Crystal & System & Functional & Alloy formation energy referenced to the corresponding GeBiSbTe$_4$ and SnBiSbTe$_4$ sheets [meV atom⁻¹] \\
\hline
ordered Sn$_{0.5}$Ge$_{0.5}$BiSbTe$_4$ & nanosheet & PET-MAD-S 1.6 (machine-learned potential) & -0.300 \\